Simulation summary

[r²SCAN+D4] In2C3N6 (C2/m), -1.5% uniaxial strain along [100]: average volume per atom = 11.4 Å³ per atom
[DFT-PBEsol] Zr3V2NbN6 (P3m1): average volume per atom = 10.4 Å³ per atom
[rev-vdW-DF2] L1₁-ordered PtCu: average volume per atom = 13.9 Å³ per atom
[MACE-MPA-0 (machine-learned potential)] VRhSb (F-43m): average volume per atom = 18.8 Å³ per atom